Computed values

At the r2SCAN level, Li impurity in Al₃Sc [Pm3̄m] (rich conditions defined by equilibrium with the elemental solids or by vacancy formation energies falling to zero, other intermetallic or compound phases disregarded) (remark: this method missed its lab check) shows an equilibrium activation energy for diffusion by the Al vacancy mechanism, relative to its most stable site (Al-rich limit) of 3.26 eV and an equilibrium activation energy Q for diffusion via Al vacancies in the Sc-rich limit, measured from its lowest-energy site of 2.04 eV.